Calculated properties

[vdW-DF-cx] ZrTiCl (P3̄m1): density = 4.87 g/cm³, states at Fermi level = 0.99 per eV per atom